TiNbCo₂Si₂ in P2₁/m, monoclinic by DFT (PBE) -> formation energy per atom -0.78 eV per atom